Simulation summary

LaCrF6 (lanthanum chromium fluoride) [Fm-3m] / RS-DDH / largest on-site spin moment 2.595 μB
Hf3TiS5Se3, ultrathin sheet / r2SCAN-L / electron affinity 5.26 eV
ScMn4Al8 intermetallic [C2/m], zinc substitutional on aluminum (ZnAl) (12-fold site), sublattice concentration 1/16 / r2SCAN+SOC / energy of substitution 0.70 eV
CaBi [P63/mmc], (10-10) surface, 8.4 Å film / PBEsol (remark: doubtful) / density of states within about 0.2 eV of the Fermi energy 0.319 states/eV per atom
WIr intermetallic [P4/mmm], (110) surface plane, 7.8 Å thick / HSE06 / density of states within about 0.2 eV of the Fermi energy 0.658 states/eV per atom
TiPt3S3Se5 [Cm], tellurium substitutional on selenium (TeSe) (site 5 of 5), sublattice concentration 1/10 / HSE06+D3(BJ) / theoretical ε(lowest unoccupied) − ε(highest occupied) 0.101 eV
Cd6ZnS7 (cadmium zinc sulfide) [F222], gallium substitutional on cadmium (GaCd) (site 1 of 3), sublattice concentration 1/12 / MS1 (remark: doubtful: it includes the strain energy of another functional's geometry) / energy of substitution 1.08 eV
V7Sn intermetallic [I4/mmm], (100) surface plane, 6.4 Å thick / HSE06 / density of states within about 0.2 eV of the Fermi energy 1.040 states/eV per atom
Nb3SnS6 [P6322] / LDA / density of states within about 0.4 eV of the Fermi energy 0.344 states/eV per atom
HgSnSe (mercury tin selenide) [Cmme], neutral vacant tin site (VSn), 24-atom cell, μ_i = μ_i(pure element) / TM (remark: doubtful: it includes the strain energy of another functional's geometry) / formation energy 1.14 eV
Ti2BN [Cmcm], (100) surface, 6.2 Å film / r²SCAN / density of states within about 0.2 eV of the Fermi energy 0.519 states/eV per atom
YTi2Ga2 intermetallic [I4/mmm], (100) surface plane, 4.0 Å thick / LDA / density of states within about 0.2 eV of the Fermi energy 1.323 states/eV per atom / spin polarisation near the Fermi level 17.09 % / largest on-site spin moment 1.011 μB
Ti4AlC2S [P-6m2], neutral vacant aluminum site (VAl), calculated in a cell of 32 atoms / PBEsol / density of states within about 0.4 eV of the Fermi energy 0.441 states/eV per atom
FeCo3Pt [P21/m], (010) surface, 7.2 Å film / EAM (force field) / surface formation energy 2.35 J/m²
YbPtSb [F-43m] / SOGGA / density of states within about 0.2 eV of the Fermi energy 0.722 states/eV per atom / ⟨v_F⟩ 4.658 10⁵ m/s
BaPdI4O12 [P1], fluorine substitutional on oxygen (FO) (site 4 of 12), F doping level: 8.33% / WC / cell spin magnetic moment 1 μB / largest on-site spin moment 0.423 μB